Simulation summary

* Ti3Zn2Al4 [C2/m]: DFT (r2SCAN) elastic constant C44 92.3 GPa, elastic constant C55 86.4 GPa, elastic constant C66 86.9 GPa, elastic constant C15 -4.0 GPa, elastic constant C25 -10.2 GPa, elastic constant C35 -8.8 GPa
* Au8Pt4Y [I4/mmm]: DFT (r2SCAN) imaginary part of the dielectric constant due to interband transitions at 3 eV 11, imaginary part of the dielectric constant due to interband transitions at 5 eV 6.0
* Ga2Ni2Ba [P21/c]: DFT (r2SCAN) number of 5p electrons per barium atom in filled states 5.9, DOS-weighted average of E − E_F over occupied Ba 5p states -13.51 eV, number of 3d electrons per nickel atom in filled states 8.9, DOS-weighted average of E − E_F over occupied Ni 3d states -1.83 eV, number of 4s electrons per gallium atom in filled states 1.4, DOS-weighted average of E − E_F over occupied Ga 4s states -6.43 eV
* SnPdHf [P63mc]: DFT (r2SCAN) absolute value of the nuclear quadrupole coupling constant of palladium 14.1 MHz, highest ν_NQR(Pd) 4.23 MHz, electric field gradient (EFG) V_zz at tin nuclei 6.46 ×10²¹ V/m², η_Q(Sn) 0.00
* Hg3Ce [P63/mmc]: DFT (r2SCAN) highest spin moment in any atom-centred sphere 1.07 Bohr magnetons
* HfZrNb4 [F-43m]: DFT (r2SCAN) elastic constant C11 183 GPa, elastic constant C12 127 GPa, elastic constant C44 26.0 GPa
* VAuSe2 [P63/mmc]: DFT (r2SCAN) average vanadium spin moment with its induced spin polarisation included 1.42 Bohr magnetons
* antiperovskite InTi3N: DFT (r2SCAN) number of 3d electrons per titanium atom in filled states 2.8, DOS-weighted average of E − E_F over occupied Ti 3d states -2.08 eV, number of 5s electrons per indium atom in filled states 1.2, DOS-weighted average of E − E_F over occupied In 5s states -6.89 eV, number of 5p electrons per indium atom in filled states 2.7, DOS-weighted average of E − E_F over occupied In 5p states -2.77 eV